DFT results

Crystal  Symmetry  Case  Functional  Remark  Result  experiment
tetragonal Y$_{3}$ZnIn$_{2}$  P4/mmm  (103) facet  DFT (r2SCAN)  -  work function 3.67 eV  -
monoclinic Cu$_{2}$Al$_{2}$SeS$_{3}$  C2  (101) facet  DFT (r2SCAN)  -  specific surface energy 0.64 J/m2  -
triclinic AgCrO$_{4}$  P-1  -  r2SCAN+U  -  V/N 14.1 Å³/atom  -
Ti3Co2Ga3  P-62m  -  DFT (r2SCAN)  -  V/N 14.3 Å³/atom  -
spinel MnFe2O4  Fd-3m  -  r2SCAN+U  -  D$_{calc}$ 4.93 g/cm³  density 5.1 g/cm³ (jacobsite)
AlCr2S4  Fd-3m  -  DFT (r2SCAN)  the magnetic order is undecided  magnetic moment per atom 0.97 μB/atom  -
PdHg4  Im-3m  -  DFT (r2SCAN)  -  theoretical band gap 0.00 eV  -
monoclinic TlPbSe$_{2}$  C2/m  -  r2SCAN+rVV10  -  V/N 29.4 Å³/atom  -
orthorhombic palladium monosilicide  -  -  DFT (r2SCAN)  -  K$_{0}$ 163 GPa  -
cubic Ca$_{3}$PCl$_{3}$  -  -  hybrid DFT (HSE06)  -  theoretical band gap 2.75 eV  -
rhombohedral NaYS$_{2}$ (sodium yttrium sulfide)  R-3m  -  DFT (r2SCAN)  -  G 33 GPa; Young's modulus 82 GPa  -
orthorhombic SrAu$_{2}$In$_{2}$  Pnma  -  DFT (r2SCAN)  -  magnetic moment per atom 0.00 μB/atom  -
rhombohedral Na$_{4}$CdP$_{2}$  R-3m  -  DFT (r2SCAN)  -  K$_{0}$ 26 GPa  -
orthorhombic Y$_{2}$BeO$_{4}$  Pnma  -  hybrid DFT (HSE06)  -  formation energy from the elements -3.45 eV per atom  -
Ti3ZnC2  P63/mmc  -  DFT (r2SCAN)  -  D$_{calc}$ 5.14 g/cm³; energy relative to competing phases 30 meV atom⁻¹; cohesive energy E$_{c}$ 5.89 eV per atom; density of states at the Fermi level 0.33 per eV per atom  -
monoclinic K$_{2}$TeS$_{4}$  C2/m  -  r2SCAN+rVV10  -  V/N 26.4 Å³/atom  -